crystal & space group & system & method & surface energy [J/m²] \\
\hline
SrMgAu₅ (100) surface & I4̄m2 & film 7.1 angstroms in thickness & r2SCAN meta-GGA & 0.9 \\